Computed values

At the r2SCAN+U level, NaMgMnCl6 in C2/c shows an effective density of valence states at 300 K of 3.9e+20 per cm³, a distance to the next valence band of its spin of 0.00 eV and a distance to the valence top of the other spin of 0.42 eV.
According to r2SCAN+U, rhombohedral Cr2O3 in R-3 has an effective density of valence states at 300 K of 2.4e+20 per cm³, a distance to the next valence band of its spin of 0.19 eV and a distance to the valence top of the other spin of 0.22 eV.
According to r2SCAN+U, monoclinic MnPaTiO6 in C2/c has an effective density of valence states at 300 K of 1.2e+20 per cm³, a distance to the next valence band of its spin of 0.00 eV and a distance to the valence top of the other spin of 0.01 eV.
At the r2SCAN+U level, tetragonal K2CoV2O7 in P-42_1m shows an effective density of valence states at 300 K of 7.5e+20 per cm³, a distance to the next valence band of its spin of 0.00 eV and a distance to the valence top of the other spin of 0.32 eV.
According to r2SCAN meta-GGA, perovskite SrPuO3 has an effective density of valence states at 300 K of 8.8e+19 per cm³, a distance to the next valence band of its spin of 0.00 eV and a distance to the valence top of the other spin of 2.04 eV.
According to r2SCAN meta-GGA, triclinic Na3EuTi2Nb2O12 in P1 has an effective density of valence states at 300 K of 4.7e+20 per cm³, a distance to the next valence band of its spin of 0.01 eV and a distance to the valence top of the other spin of 0.16 eV.
At the r2SCAN+rVV10 level, trigonal CsCd2NpBr8 in P-3 shows an effective density of valence states at 300 K of 6.2e+20 per cm³, a distance to the next valence band of its spin of 0.06 eV and a distance to the valence top of the other spin of 1.18 eV.
At the r2SCAN meta-GGA level, monoclinic HgPu(PO4)2 in C2/m shows an effective density of valence states at 300 K of 1.4e+20 per cm³, a distance to the next valence band of its spin of 0.18 eV and a distance to the valence top of the other spin of 0.83 eV.
According to r2SCAN meta-GGA, orthorhombic NaNp2F9 in Pnma has an effective density of valence states at 300 K of 1e+21 per cm³, a distance to the next valence band of its spin of 0.00 eV and a distance to the valence top of the other spin of 2.59 eV.
At the r2SCAN+U level, monoclinic CuMn4O8 in C2/m shows an effective density of valence states at 300 K of 6e+19 per cm³, a distance to the next valence band of its spin of 0.36 eV and a distance to the valence top of the other spin of 0.69 eV.
At the r2SCAN meta-GGA level, tetragonal LuCmV2O8 in I-4m2 shows an effective density of valence states at 300 K of 9.5e+20 per cm³, a distance to the next valence band of its spin of 0.00 eV and a distance to the valence top of the other spin of 0.97 eV.
At the r2SCAN+U level, orthorhombic Li3CrO4 in P2_12_12_1 shows an effective density of valence states at 300 K of 9.7e+20 per cm³, a distance to the next valence band of its spin of 0.00 eV and a distance to the valence top of the other spin of 2.32 eV.